Simulation summary

Calculations on an O atom (bonded to 4 In; 3.39 Å from the defect) at interstitial H (charge -1; as H on metal; nearest metals In at 1.8 Å, In at 2.1 Å, In at 2.8 Å, Ga at 3.1 Å and In at 3.2 Å) in a-InGaZnO (In:Ga:Zn = 2:1:1) with DFT (r2SCAN) (remark: such values missed their lab check; a learned potential made the glass; usually not the lowest form at this charge) yield a C_Q(¹⁷O) of -2.54 MHz and an asymmetry ηQ of the quadrupole coupling tensor of 0.43.
Calculations on the reaction Si-O + CH3OH → Si-OCH3 + H-O of one molecule with one Si-O bond in organosilicate glass (SiCOH) with CH3/Si = 1 (Si22C22O33H66 model) (in the reaction product, for a 1.63 Å bond chosen as representative, where the Si under attack was bound to 3 O and 1 C and the departing O to 2 Si at 130° to the bond) with r2SCAN+rVV10 (remark: the glass is a bond-switching model) yield a Si–O distance (attacked atom to leaving atom) of 3.12 Å, a separation between the Si under attack and the incoming molecule's O of 1.65 Å, a separation between the incoming molecule's O and the transferred H of 1.74 Å and a distance d(O–H) between the leaving and transferred atoms of 0.98 Å.
With r2SCAN ΔSCF, we obtain for the (Be_Al–B_Al) defect complex in wurtzite aluminum nitride (P6_3mc) (charge -1, atom: Be with 4 N at 1.79 to 1.98 Å, part of the defect) (remark: such values missed their lab check, which had only other elements; functionals differ on Be's initial-state shifts) a Be 1s BE shift due to initial-state effects, relative to the Be-on-Al defect at q = -1 of 0.15 eV and a Be 1s XPS shift due to final-state effects (referenced to beryllium substituting for aluminum in the -1 charge state) of 0.00 eV.
With r2SCAN with HSE06 band edges, we obtain for the point defect Mn_i in cubic boron arsenide (F-43m) (remark: a lower state may be missing; a charge may not be stable) a highest stable charge state of 2 e.
Calculations on gaseous GaCp3⁺ (doublet, rearranged, cation of: tris(cyclopentadienyl)gallium) with ωB97X-D3(BJ) yield a net Hirshfeld charge on the Ga atom of 0.50 e and an integrated spin density on the Ga atom (Hirshfeld partitioning) of 0.00.
Calculations on Os on N's site in V2N (P-31m) (the lowest of the inequivalent sites, rich limits set by the pure elements or spontaneous vacancies, ignoring other compounds) with RPBE on r2SCAN geometries (remark: not checked against measurements) yield a solution energy of Os under V-rich conditions, relative to bulk Os of 3.76 eV and a solution energy of Os under N-rich conditions, relative to bulk Os of 6.30 eV.
Calculations on a C atom (bonded to 3 H and N; one of 6 alike) of intact adsorbed ZrCp(NMe2)3 on bare NiSi(010), in the setting Pnma, whose b is the shortest axis (coverage 0.44 per nm²) with r2SCAN on r2SCAN+rVV10 geometries (remark: the thin slab distorts; the surface is metastable, as it has a lower form; partly dissociated, with a bond stretched by over 18%; a charge-transfer final state, so the main line may lie higher) yield a final-state partial charge on C from Bader analysis, including the charge of the core hole of -0.77 e and a core-hole-induced increase in the adsorbate's Bader electron count (overestimates CT) of 0.55.
With r2SCAN ΔSCF on r2SCAN+rVV10 geometries, we obtain for a Si atom (in CH4Si; bonded to H and C, and to 2 O of the surface) of the adsorbed product of the step O-H* + O-SiH2Me* → (O)2SiHMe* + H2 (earlier: SiH3Me binds at O-H and loses H as H2) on a-SiO2 functionalized with OH at 4.1 groups/nm² (θ = 0.69 nm⁻²) (remark: its lab check passed, but had no case like this; one small patch, and a learned potential made the glass; the surface is metastable, as it has a lower form; the product may have lower forms) a Si 2p3/2 core ionization energy (relative to the vacuum level of the surface with no adsorbate, calibrated using one experimental peak) of 107.92 eV, a ΔEB(Si 2p3/2) relative to the substrate line of -0.94 eV, a ΔBE_initial(Si 2p3/2) vs. substrate peak of -0.97 eV and a core-hole screening contribution to the Si 2p3/2 BE shift relative to the substrate signal of 0.03 eV.
With PBE0-D3(BJ)/SMD//B3LYP-D4, we obtain for Ge–Si bond cleavage in Ge(SiH3)2(OH)-SiH3 (a cluster model of SiGe) by aqueous F⁻ in the presence of NH4⁺ (reactants plus 3 explicit H2O, preformed etchant complex conc. 1 M, direct non-adduct route) (remark: this method missed its lab check; rough, as its top isn't a saddle; ωB97M-V's barriers for Ge and SiGe are far above those from measured etch rates) an activation free energy at 25 °C (largest rise from the reactants or any earlier minimum) of 148.6 kJ/mol and a common logarithm of the transition-state theory (TST) rate per bond per second with 1 molar pre-associated etchant at 25 °C of -13.2.
With ωB97M-V//ωB97X-D3(BJ), we obtain for the gas-phase dissociative electron attachment e⁻ + SiCl3(hmds) → SiCl2(hmds) + Cl⁻ (hmds: bis(trimethylsilyl)amido) (remark: not checked against measurements) a thermochemical onset at 0 K of 1.17 eV.
With B3LYP-D4/C-PCM, we obtain for the CdS cluster model Cd(OH)(H2O)2-SH in the intermediate state of its Cd–S bond-breaking reaction with HBr in water (3 further explicit waters, etchant at 1 mol/L, its parts already together, a path on which the metal first binds the new group; at this point: with the bond whole and a new group other than water on the metal) a Cd–S(leaving group) distance of 2.475 Å, a new Cd–Br bond length of 2.606 Å and an angle between the newly bound group and the leaving group at the reaction center of 139 °.
With DD-r2SCAN, we obtain for the (Y_Hf–Al_Hf) defect complex in ferroelectric orthorhombic hafnium oxide (minimum-energy configuration at every charge state) (remark: its two charges lie on unlike sites or axes; not checked against measurements) a trap level Et − Ev (-2/0) of 1.77 eV, a ∂(ε(0/-2) − E_VBM)/∂P of -5 meV/GPa and a linear pressure coefficient of E_CBM − ε(0/-2) of 16 meV/GPa.